formula; space group; method; formation energy [eV per atom]
GeSi3C4; Pmm2; PET-MAD-S 1.6 (machine-learned potential); -0.17